Task: estimate the LAK on r²SCAN geometries result for an In atom (bonded to 5 O; 3.96 Å from the defect) at an O vacancy holding two H (charge +2; as one H on metal and a hydroxyl; the missing O was bonded to 2 In and 2 Zn; nearest metals In at 1.9 Å, In at 2.1 Å, Zn at 2.4 Å, Zn at 3.1 Å and Ga at 3.6 Å) in low-density amorphous InGaZnO4 (5.53 g/cm³) (remark: such values missed their lab check, which had only other elements; a learned potential made the glass).
Answer: C_Q (e²qQ/h) of ¹¹⁵In 295 MHz